With transition-state theory on RPBE//r2SCAN+rVV10, we obtain for the etch step (*Si)3Si• + HCl(g) → (*Si)3SiCl + H(g) (the dangling bond taking Cl from HCl) on (111) surface of silicon with one F atop every top-layer Si atom (in-plane supercell area: 1.15 nm2) (remark: r2SCAN+rVV10 missed its lab check on barriers; semilocal DFT tends to lower or remove radicals' barriers) a log10 of the rate per empty site in s⁻¹ for gas-phase reactant at 1 Torr crossing the barrier at 25 °C of -10.1, a log10 of the rate per empty site in s⁻¹ for gas-phase reactant at 1 Torr crossing the barrier at 250 °C of -4.0 and a log10 of the rate per empty site in s⁻¹ for gas-phase reactant at 1 Torr crossing the barrier at 600 °C of -0.6.